{"formula": "tetragonal Ga2TeSe2", "sg": "I4_1md, No. 109", "xc": "Boltzmann equation in r2SCAN+rVV10", "relative coherence contribution to the lattice thermal conductivity at room temperature (BTE, r2SCAN) [%]": 2.00, "highest-to-lowest directional ratio of lattice thermal conductivity κ_l at room temperature obtained by solving the BTE with r2SCAN force constants": 1.04, "lattice contribution to the thermal conductivity along the least conducting axis at room temperature, calculated by solving the BTE with the r²SCAN functional [W/m·K]": 3.01, "r2SCAN BTE mode-averaged phonon linewidth normalized by frequency at room temperature [%]": 1.10, "average lattice thermal conductivity at room temperature (r2SCAN+rVV10) [W/m·K]": 3.1}
{"formula": "tetragonal In2GeS", "sg": "I-42d, No. 122", "xc": "Boltzmann equation in r2SCAN", "relative coherence contribution to the lattice thermal conductivity at room temperature (BTE, r2SCAN) [%]": 1.53, "highest-to-lowest directional ratio of lattice thermal conductivity κ_l at room temperature obtained by solving the BTE with r2SCAN force constants": 1.04, "lattice contribution to the thermal conductivity along the least conducting axis at room temperature, calculated by solving the BTE with the r²SCAN functional [W/m·K]": 7.86, "r2SCAN BTE mode-averaged phonon linewidth normalized by frequency at room temperature [%]": 1.02, "κ_l,avg at room temperature (r²SCAN) [W/m·K]": 8.06}
{"formula": "tetragonal Zr3GeO8", "sg": "I-42m, No. 121", "xc": "Boltzmann equation in r2SCAN", "relative coherence contribution to the lattice thermal conductivity at room temperature (BTE, r2SCAN) [%]": 11.00, "lattice thermal conductivity anisotropy κ_max/κ_min at room temperature (r2SCAN)": 1.27, "κ_lat along the lowest-conductivity axis (T = 300 K, r²SCAN) [W/m·K]": 3.82, "mean phonon Γ/ω (r2SCAN, 300 K) [%]": 2.3, "average lattice thermal conductivity at room temperature from the Boltzmann transport equation with r2SCAN [W/m·K]": 4.52}
{"formula": "rhombohedral CdInSbTe", "sg": "R3m, No. 160", "xc": "Boltzmann equation in r2SCAN+rVV10", "relative coherence contribution to the lattice thermal conductivity at room temperature (BTE, r2SCAN) [%]": 1.05, "highest-to-lowest directional ratio of lattice thermal conductivity κ_l at room temperature obtained by solving the BTE with r2SCAN force constants": 1.05, "lattice contribution to the thermal conductivity along the least conducting axis at room temperature, calculated by solving the BTE with the r²SCAN functional [W/m·K]": 5.27, "r2SCAN BTE mode-averaged phonon linewidth normalized by frequency at room temperature [%]": 1.89, "average lattice thermal conductivity at room temperature (r2SCAN+rVV10) [W/m·K]": 5.5}
{"formula": "monoclinic Mg4SiS6", "sg": "Cc, No. 9", "xc": "Boltzmann equation in r2SCAN", "relative coherence contribution to the lattice thermal conductivity at room temperature (BTE, r2SCAN) [%]": 29.22, "highest-to-lowest directional ratio of lattice thermal conductivity κ_l at room temperature obtained by solving the BTE with r2SCAN force constants": 1.22, "lattice contribution to the thermal conductivity along the least conducting axis at room temperature, calculated by solving the BTE with the r²SCAN functional [W/m·K]": 1.14, "r2SCAN BTE mode-averaged phonon linewidth normalized by frequency at room temperature [%]": 3.10, "average lattice thermal conductivity at room temperature from the Boltzmann transport equation with r2SCAN [W/m·K]": 1.23, "mean phonon thermal conductivity κ_ph at room temperature and 20 nm grain size calculated with the r2SCAN functional [W/m·K]": 0.868}
{"formula": "alpha-B2O3", "sg": "P3121", "xc": "Boltzmann equation in r2SCAN", "relative coherence contribution to the lattice thermal conductivity at room temperature (BTE, r2SCAN) [%]": 4.23, "highest-to-lowest directional ratio of lattice thermal conductivity κ_l at room temperature obtained by solving the BTE with r2SCAN force constants": 2.18, "lattice contribution to the thermal conductivity along the least conducting axis at room temperature, calculated by solving the BTE with the r²SCAN functional [W/m·K]": 5.11, "mean phonon Γ/ω (r2SCAN, 300 K) [%]": 1.1, "κ_l,avg at room temperature (r²SCAN) [W/m·K]": 9.11, "observed": "B2O3 (amorphous): thermal conductivity = 0.58 W/(m K) (300 K)"}
{"formula": "MnTi3Se6", "sg": "R-3", "xc": "Boltzmann equation in r2SCAN", "relative coherence contribution to the lattice thermal conductivity at room temperature (BTE, r2SCAN) [%]": 10.02, "r2SCAN BTE mode-averaged phonon linewidth normalized by frequency at room temperature [%]": 3.28}
{"formula": "tetragonal AgCuAl2Se4", "sg": "I-42m, No. 121", "xc": "Boltzmann equation in r2SCAN", "relative coherence contribution to the lattice thermal conductivity at room temperature (BTE, r2SCAN) [%]": 5.21, "highest-to-lowest directional ratio of lattice thermal conductivity κ_l at room temperature obtained by solving the BTE with r2SCAN force constants": 1.63, "lattice contribution to the thermal conductivity along the least conducting axis at room temperature, calculated by solving the BTE with the r²SCAN functional [W/m·K]": 1.64, "r2SCAN BTE mode-averaged phonon linewidth normalized by frequency at room temperature [%]": 3.12, "κ_l,avg at room temperature (r²SCAN) [W/m·K]": 2.3}
{"formula": "cubic ZrOSe", "sg": "P2_13, No. 198", "xc": "Boltzmann equation in r2SCAN", "relative coherence contribution to the lattice thermal conductivity at room temperature (BTE, r2SCAN) [%]": 1.58, "highest-to-lowest directional ratio of lattice thermal conductivity κ_l at room temperature obtained by solving the BTE with r2SCAN force constants": 1.00, "lattice contribution to the thermal conductivity along the least conducting axis at room temperature, calculated by solving the BTE with the r²SCAN functional [W/m·K]": 8.09, "r2SCAN BTE mode-averaged phonon linewidth normalized by frequency at room temperature [%]": 0.65, "κ_l,avg at room temperature (r²SCAN) [W/m·K]": 8.1}
{"formula": "orthorhombic Mg2VN3", "sg": "Cmc2_1, No. 36", "xc": "Boltzmann equation in r2SCAN", "relative coherence contribution to the lattice thermal conductivity at room temperature (BTE, r2SCAN) [%]": 0.99, "highest-to-lowest directional ratio of lattice thermal conductivity κ_l at room temperature obtained by solving the BTE with r2SCAN force constants": 1.24, "lattice contribution to the thermal conductivity along the least conducting axis at room temperature, calculated by solving the BTE with the r²SCAN functional [W/m·K]": 30.34, "r2SCAN BTE mode-averaged phonon linewidth normalized by frequency at room temperature [%]": 0.78, "κ_l,avg at room temperature (r²SCAN) [W/m·K]": 34.82}
{"formula": "tetragonal Ag2BeGeTe4", "sg": "I-4, No. 82", "xc": "Boltzmann equation in r2SCAN+rVV10", "relative coherence contribution to the lattice thermal conductivity at room temperature (BTE, r2SCAN) [%]": 5.13, "highest-to-lowest directional ratio of lattice thermal conductivity κ_l at room temperature obtained by solving the BTE with r2SCAN force constants": 1.21, "lattice contribution to the thermal conductivity along the least conducting axis at room temperature, calculated by solving the BTE with the r²SCAN functional [W/m·K]": 1.41, "mean fractional phonon linewidth ⟨Γ/ω⟩ at room temperature from vdW-corrected r²SCAN [%]": 2.8, "average lattice thermal conductivity at room temperature from the Boltzmann transport equation with r2SCAN [W/m·K]": 1.61}
{"formula": "hexagonal Sr3AsP2", "sg": "P-62m, No. 189", "xc": "Boltzmann equation in r2SCAN", "relative coherence contribution to the lattice thermal conductivity at room temperature (BTE, r2SCAN) [%]": 4.58, "highest-to-lowest directional ratio of lattice thermal conductivity κ_l at room temperature obtained by solving the BTE with r2SCAN force constants": 1.04, "lattice contribution to the thermal conductivity along the least conducting axis at room temperature, calculated by solving the BTE with the r²SCAN functional [W/m·K]": 3.64, "r2SCAN BTE mode-averaged phonon linewidth normalized by frequency at room temperature [%]": 1.49, "average lattice thermal conductivity at room temperature from the Boltzmann transport equation with r2SCAN [W/m·K]": 3.69}
{"formula": "monoclinic SmMoO4F", "sg": "P2_1/c, No. 14", "xc": "Boltzmann equation in r2SCAN", "relative coherence contribution to the lattice thermal conductivity at room temperature (BTE, r2SCAN) [%]": 17.02, "highest-to-lowest directional ratio of lattice thermal conductivity κ_l at room temperature obtained by solving the BTE with r2SCAN force constants": 1.40, "lattice contribution to the thermal conductivity along the least conducting axis at room temperature, calculated by solving the BTE with the r²SCAN functional [W/m·K]": 1.76, "r2SCAN BTE mode-averaged phonon linewidth normalized by frequency at room temperature [%]": 3.37, "κ_l,avg at room temperature (r²SCAN) [W/m·K]": 2.09}
{"formula": "orthorhombic La2ZnO4", "sg": "Pnma, No. 62", "xc": "Boltzmann equation in r2SCAN", "relative coherence contribution to the lattice thermal conductivity at room temperature (BTE, r2SCAN) [%]": 10.12, "highest-to-lowest directional ratio of lattice thermal conductivity κ_l at room temperature obtained by solving the BTE with r2SCAN force constants": 1.66, "lattice contribution to the thermal conductivity along the least conducting axis at room temperature, calculated by solving the BTE with the r²SCAN functional [W/m·K]": 2.72, "r2SCAN BTE mode-averaged phonon linewidth normalized by frequency at room temperature [%]": 3.38, "average lattice thermal conductivity at room temperature from the Boltzmann transport equation with r2SCAN [W/m·K]": 3.69}
{"formula": "Cu2CdSnSeS3", "sg": "Cm", "xc": "Boltzmann equation in r2SCAN", "relative coherence contribution to the lattice thermal conductivity at room temperature (BTE, r2SCAN) [%]": 1.94, "highest-to-lowest directional ratio of lattice thermal conductivity κ_l at room temperature obtained by solving the BTE with r2SCAN force constants": 1.19, "lattice contribution to the thermal conductivity along the least conducting axis at room temperature, calculated by solving the BTE with the r²SCAN functional [W/m·K]": 4.75, "mean phonon Γ/ω (r2SCAN, 300 K) [%]": 3.2, "κ_l,avg at room temperature (r²SCAN) [W/m·K]": 5.36}
{"formula": "beta-magnesium orthosilicate", "xc": "Boltzmann equation in r2SCAN", "relative coherence contribution to the lattice thermal conductivity at room temperature (BTE, r2SCAN) [%]": 4.23, "highest-to-lowest directional ratio of lattice thermal conductivity κ_l at room temperature obtained by solving the BTE with r2SCAN force constants": 1.37, "lattice contribution to the thermal conductivity along the least conducting axis at room temperature, calculated by solving the BTE with the r²SCAN functional [W/m·K]": 17.80, "r2SCAN BTE mode-averaged phonon linewidth normalized by frequency at room temperature [%]": 0.79, "κ_l,avg at room temperature (r²SCAN) [W/m·K]": 20.3, "observed": "Mg2SiO4 (forsterite, Pnma): thermal conductivity = 3.3 W/(m K) (ceramic)"}